* gas-phase ion-pair formation e⁻ + TeH(SMe) → TeH⁻ + SMe⁺ + e⁻: CCSD(T)//ωB97X-D3(BJ) (remark: not checked against measurements) minimum energy thermochemically required for the reaction at 0 K 9.24 eV
* gas-phase dissociative electron capture by [CuH]2 to give CuH and the CuH⁻ anion: B2GP-PLYP-D3(BJ)//ωB97X-D3(BJ) (remark: not checked against measurements) minimum energy thermochemically required for the reaction at 0 K 1.00 eV
* gas-phase electron-impact dissociative ionization GaBr + e⁻ → Br⁺ + Ga + 2e⁻: CCSD(T)//ωB97X-D3(BJ) (remark: not checked against measurements) minimum energy thermochemically required for the reaction at 0 K 15.79 eV
* electron-impact ion-pair formation from gas-phase ReO2(NH2) giving ReO(NH2)⁺ and O⁻: CCSD(T)//ωB97X-D3(BJ) (remark: not checked against measurements; some of this molecule's thresholds have a large triples correction) minimum energy thermochemically required for the reaction at 0 K 13.82 eV